## α-cristobalite SiO2 (101) with silanol number α_OH = 4.9 nm⁻² (single silanols), surface O atom (bonded to Si, and to Zr of the adsorbate; 0.3 Å below the adsorbate-free surface's top heavy atom) beside the adsorbed product of the step O-ZrCl3* + NH3 → O-ZrCl2(NH2)* + HCl (earlier: ZrCl4 binds at O-H and loses Cl as HCl), surface coverage 0.61 nm⁻²
r2SCAN ΔSCF on r2SCAN+rVV10 geometries results
remark: its lab check passed, but had no case like this; the product may have lower forms
core-level O 1s binding energy (from the vacuum level of the adsorbate-free surface, calibrated to one measured line): 537.12 eV
core-level O 1s binding-energy shift (relative to the substrate's own line): -0.86 eV
initial-state part of the O 1s shift (relative to the substrate's own line): -0.15 eV
final-state (screening) part of the O 1s shift (relative to the substrate's own line): -0.71 eV

## bare monoclinic HfO2(001), surface O atom (bonded to 2 Hf, and to Al of the adsorbate; 0.1 Å above the adsorbate-free surface's top heavy atom; O-Hf 2.02 to 2.22 Å, O-adsorbate Al 1.81 Å) beside reacted AlMe3 (split into C2H6Al (on Hf and O) and CH3 (on Hf)), coverage 0.95 per nm²
PBEsol ΔSCF on r2SCAN+rVV10 geometries results
remark: its lab check passed, but had no case like this; the surface is metastable, as it has a lower form; other products may be lower
core-level O 1s binding energy (from the vacuum level of the adsorbate-free surface, calibrated to one measured line): 536.13 eV
core-level O 1s binding-energy shift (relative to the substrate's own line): -0.05 eV

## a-Al2O3 with F coverage of 7.2 nm⁻², O atom (bonded to C) of intact adsorbed CoCp(CO)2, surface coverage 0.90 nm⁻²
PBEsol ΔSCF on r2SCAN+rVV10 geometries results
remark: its lab check passed, but had no case like this; one small patch, and a learned potential made the glass; the surface is metastable, as it has a lower form; a bond of the surface opens
core-level O 1s binding energy (from the vacuum level of the adsorbate-free surface, calibrated to one measured line): 539.68 eV
core-level O 1s binding-energy shift (relative to the substrate's own line): 1.94 eV